Simulation summary

Compound; Case; Theory; Remark; Result
(101) surface of α-cristobalite SiO2 with 4.9 Q³ silanols/nm²; band of the O-H stretch of hydrogen-bonded OH bonded to Si (2 modes per cell) at the reacting site before the step Hf-O-H* + SiH(NMe2)3 → Hf-O-SiH(NMe2)2* + HNMe2 (earlier: HfCl4 binds at O-H and loses Cl as HCl, then H2O replaces the grafted group's Cl with OH, releasing HCl (three times)), A_cell = 1.6 nm²; r2SCAN+rVV10; such values missed their lab check in r2SCAN+rVV10; "lowest harmonic frequency in the band 3331 cm-1; harmonic vibrational frequency of the band's highest mode 3359 cm-1; harmonic vibrational wavenumber for light polarised along the surface normal 3355 cm-1; band position (harmonic, electric vector parallel to the surface) 3336 cm-1"
otherwise H-covered Si(110); "band of the symmetric C-H stretch of CH3 bonded to Ga (mixed with the symmetric C-H stretch of CH3 bonded to Si; 2 modes per cell) at the reacting site after the step Ga(CH3)3(g) → Ga(CH3)2* + CH3* (at two bonded surface atoms (bare Si and bare Si)), 1.3 nm² cell"; r2SCAN+rVV10; the product may have lower forms; "lowest harmonic frequency in the band 3003 cm-1; harmonic vibrational frequency of the band's highest mode 3014 cm-1"
pristine Ir(111); "band of the antisymmetric N-C stretch of CH3 bonded to N (mixed with the rock of CH3 bonded to N; the lower in wavenumber of 2 such; 3 modes per cell) at the reacting site after the step Hf(NMe2)4 → Hf(NMe2)3* + NMe2*, A_cell = 1.0 nm²"; r2SCAN+rVV10; "such values missed their lab check in r2SCAN+rVV10; the product may have lower forms"; "lowest harmonic frequency in the band 1014 cm-1; harmonic vibrational frequency of the band's highest mode 1037 cm-1"
bare Ru(0001); "band of the C-C stretch of CH bonded to two C and Ru (mixed with the bend of CH bonded to two C and Ru; the highest in wavenumber of 4 such; 4 modes per cell) at the reacting site after the step RuCp2 → C10H9Ru* + H* (RuCp2 dissociates at a C-H bond of a ring), 1.0 nm² cell"; r2SCAN+rVV10; "such values missed their lab check in r2SCAN+rVV10; the product may have lower forms"; "lowest harmonic frequency in the band 1374 cm-1; harmonic vibrational frequency of the band's highest mode 1411 cm-1"
hydroxylated α-Al2O3(0001) (15.3 bridging OH/nm²); "band of the torsion of CH3 bonded to Si (mixed with the skeletal bend at OH bonded to two Al; skeletal bend at Al bonded to six O; 4 modes per cell) at the reacting site before the step O-SiMe3* + Al2Me6 → O-Al2Me5* + SiMe4 (earlier: SiMe3(NMe2) binds at O-H and loses NMe2 as HNMe2), A_cell = 1.4 nm²"; r2SCAN+rVV10; "such values missed their lab check in r2SCAN+rVV10; less sure, as it couples to atoms that were held"; "lowest harmonic frequency in the band 321 cm-1; harmonic vibrational frequency of the band's highest mode 355 cm-1; harmonic vibrational wavenumber for light polarised along the surface normal 330 cm-1; band position (harmonic, electric vector parallel to the surface) 346 cm-1"